DFT results

Cr at an interstitial site (Cr(i)) in HfZrO4 [P-1] (an ordered alloy) was studied in r2SCAN with HSE06 band edges (remark: a lower state may be missing; an unsure finite-size correction; such peaks were too low in GaN), where its free-to-bound emission peak (radiative electron capture, initial q = +3) equals 1.63 eV.
Within r2SCAN with HSE06 band edges, Ta at an interstitial site (Ta(i)) in InAl3As4 [P-43m] (an ordered alloy) (remark: a lower state may be missing; such peaks were too low in GaN) is found to have a vertical emission energy for radiative hole capture by the +1 state of 0.92 eV.